Computed values

Formula & System & Method & Remark & Result \\
\hline
gaseous SnH3Me & name: trihydrido(methyl)tin & ωB97M-V//ωB97X-D3(BJ) & the ion is at best metastable & weight of H-centered 1s orbitals in the relaxed anion's excess-electron orbital 42 %; weight of Sn-centered 5p orbitals in the relaxed anion's excess-electron orbital 35 %; weight of Sn-centered 5s orbitals in the relaxed anion's excess-electron orbital 15 %; added-electron orbital character not attributable to occupied free-atom shells (geometry-optimized anion) 8 %; r$_{rms}$ (added-electron orbital, anion at its optimized geometry) 2.3 angstrom \\
gaseous AlMe3(PH3) & name: trimethyl(phosphine)aluminium & ωB97M-V//ωB97X-D3(BJ) & the ion is at best metastable & weight of H-centered 1s orbitals in the relaxed anion's excess-electron orbital 39 %; weight of P-centered 3p orbitals in the relaxed anion's excess-electron orbital 26 %; weight of Al-centered 3p orbitals in the relaxed anion's excess-electron orbital 10 %; weight of C-centered 2p orbitals in the relaxed anion's excess-electron orbital 4 %; added-electron orbital character not attributable to occupied free-atom shells (geometry-optimized anion) 14 %; r$_{rms}$ (added-electron orbital, anion at its optimized geometry) 2.4 angstrom \\
gaseous Mo(CO)3(PH3) & name: tricarbonyl(phosphine)molybdenum & ωB97M-V//ωB97X-D3(BJ) & - & weight of H-centered 1s orbitals in the relaxed anion's excess-electron orbital 5 %; added-electron orbital character not attributable to occupied free-atom shells (geometry-optimized anion) 16 %; r$_{rms}$ (added-electron orbital, anion at its optimized geometry) 2.3 angstrom \\